Computed values

DFT (r2SCAN) run on monoclinic Hf4Nb2Al3C3 (C2/c), neutral carbon-site vacancy (site 2 of 2), 24-atom host supercell finished: mean outward NN displacement Δr around the defect = 0.060 angstrom, maximum displacement of a host atom from its unrelaxed position = 0.098 angstrom
DFT (r2SCAN) run on tetragonal SrMgAl3 (I-4m2), neutral strontium-site vacancy, 45-atom host supercell finished: mean outward NN displacement Δr around the defect = -0.023 angstrom, maximum displacement of a host atom from its unrelaxed position = 0.043 angstrom
DFT (r2SCAN) run on MgSc3Pt2 (Pmc21), neutral Mg-on-Pt antisite (next to 4 Mg and 5 Sc), 24-atom cell finished: mean outward NN displacement Δr around the defect = 0.129 angstrom, maximum displacement of a host atom from its unrelaxed position = 0.331 angstrom
DFT-PBEsol run on trigonal La3FeAl2O9 (P-3m1), neutral lanthanum-site vacancy (site 2 of 2), 45-atom host supercell finished: mean outward NN displacement Δr around the defect = 0.134 angstrom, maximum displacement of a host atom from its unrelaxed position = 0.167 angstrom